Calculated properties

When Sr3HgF8 (Pm-3m, No. 221) is calculated with DFT (PBEsol), the static ε_r is 8. We ran HSEsol on CsRbKSb (F-43m, No. 216) and found that its calculated band-gap energy is 1.6 eV.